formula & symmetry & method & formation enthalpy [eV/atom] & lab value \\
\hline
SnCu$_{2}$SeS$_{2}$ & Cmc2$_{1}$ & HSE06+D3 & -0.39 & - \\
La$_{2}$OSe$_{2}$ & P2$_{1}$/c & r2SCAN & -2.88 & - \\
intermetallic Pd$_{2}$Zn$_{5}$ & C2/c & r2SCAN & -0.38 & - \\
sodium aluminum telluride NaAlTe$_{3}$ & P2$_{1}$/c & r2SCAN+rVV10 & -0.59 & - \\
magnesium mercury telluride MgHgTe$_{2}$ & R3m & r2SCAN & -0.62 & - \\
intermetallic TiRh$_{2}$ & Pnma & r2SCAN & -0.79 & - \\
Zn$_{3}$Ba$_{2}$As$_{2}$O$_{2}$ & I4/mmm & HSE06 & -1.38 & - \\
copper chromium tin oxide Cu$_{7}$Cr$_{8}$SnO$_{32}$ & P$\bar{1}$ & r2SCAN+U & -1.42 & - \\
zinc-blende InP & F-43m & r2SCAN+rVV10 & -0.35 & formation enthalpy -88.7 kJ/mol (298 K) \\
Nd2InTe & R-3m & r2SCAN+rVV10 & -1.11 & - \\
stannite copper cadmium tin selenide & I$\bar{4}$2m & r2SCAN & -0.45 & - \\
Sc$_{8}$Ag$_{7}$Ba$_{16}$LiO$_{32}$ & I4/mmm & r2SCAN & -2.75 & - \\
Sr7AgSn8F48 & I4/mmm & r2SCAN0 & -3.24 & - \\
intermetallic FeCo$_{5}$Ga$_{2}$ & P4/mmm & r2SCAN & -0.18 & - \\
strontium yttrium telluride SrY$_{2}$Te$_{4}$ & P2/m & r2SCAN+rVV10 & -1.77 & - \\
hafnium niobium boride HfNbB$_{3}$ & Cmcm & PBEsol & -0.97 & - \\
Ta4CN & C2/m & PBEsol & -0.82 & - \\
intermetallic Na$_{3}$Ba$_{7}$Pt$_{2}$ & Cmmm & r2SCAN & -0.38 & - \\
MgHg & Pm-3m & r2SCAN+rVV10 & -0.24 & formation enthalpy -56.3 kJ/mol for MgHg (298 K, Knudsen effusion mass spectrometry) \\
1T-titanium diselenide & - & r2SCAN+rVV10 & -1.30 & - \\
intermetallic SrPdGa$_{3}$ & Cmcm & r2SCAN & -0.66 & - \\
Zr5N2 & C2/c & r2SCAN & -1.17 & - \\
rubidium copper tantalum telluride RbCu$_{2}$TaTe$_{4}$ & Ama2 & r2SCAN & -0.56 & - \\
intermetallic Y$_{2}$MgCu$_{2}$ & P4/mbm & r2SCAN & -0.23 & - \\
gold gallium bismuth phosphide AuGa$_{15}$Bi$_{8}$P$_{8}$ & C2 & r2SCAN+rVV10 & -0.16 & - \\
GdYPt & Pnma & r2SCAN & -0.96 & - \\
Al$_{7}$TlTe$_{16}$O$_{44}$ & P1 & r2SCAN & -1.62 & - \\
intermetallic CoPt$_{4}$ & I4/mmm & r2SCAN & -0.08 & - \\
copper germanium sulfide & Imm2 & r2SCAN & -0.41 & Cu2GeS3 (Cc): formation enthalpy -213.7 kJ/mol (298 K, EMF) \\
TaIn$_{12}$Sb$_{3}$O$_{28}$ & C2/m & HSE06 & -1.62 & - \\
intermetallic Ta$_{3}$W$_{4}$ & I4/mmm & r2SCAN & -0.10 & - \\
indium tungsten oxide InWO$_{4}$ & P$\bar{1}$ & r2SCAN & -2.06 & - \\